formula  case  theory  remark  result
a-SiO2 (4.1 OH/nm²)  reaction WF6 → WF5* + F* at a full inhibitor layer of (dimethylamino)trimethylsilane (bound by SiMe3(NMe2) + H* → SiC3H9* + C2H7N; 2.8 per nm²), slab cell with a surface area of 1.45 nm²  r2SCAN+rVV10  not checked against measurements; from a constrained structure, not a true saddle; includes a rearrangement of the surface; one patch of a glass that a learned potential made; the slab has a lower form  energy of the transition state with respect to the separated reactants 0.46 eV; activation barrier from the adsorbed state 0.80 eV; transition-state energy difference between the inhibited and uninhibited surfaces (inhibited − uninhibited, each at its best site) 0.18 eV
amorphous InGaZnO4 of low density (5.24 g/cm³)  O vacancy holding one H (charge 0; as H on metal; the missing O was bonded to 1 In, 1 Ga and 1 Zn; nearest metals Ga at 1.9 Å, Zn at 2.3 Å, In at 2.3 Å, Zn at 2.7 Å and In at 3.2 Å)  r2SCAN  not checked against measurements; a learned potential made the glass; it may ionize in a larger cell; this form is never the stable one in HSE06  standard deviation of the complete electron paramagnetic resonance line shape from hyperfine coupling to indium, gallium and hydrogen nuclei 701.5 mT; standard deviation of the full EPR spectrum due to In, Ga and H hyperfine splittings excluding the largest-contributing nucleus 14.8 mT; normalized participation ratio of the spin density (~170-atom cell) 0.025